ordered In0.5Ga0.5S (space group R3m); PBE+D3 (remark: doubtful: it includes the strain energy of another functional's geometry); enthalpy of formation -0.64 eV/atom